Zn(acac) adsorbed on Cu(111), acac: acetylacetonate by rev-vdW-DF2 → shortest bond from adsorbate Zn to surface Cu 2.46 Å, shortest bond from adsorbate O to surface Cu 2.23 Å, longest C-C bond length within the adsorbate 1.51 Å, longest Zn-O bond length within the adsorbate 2.11 Å, longest C-O bond length within the adsorbate 1.29 Å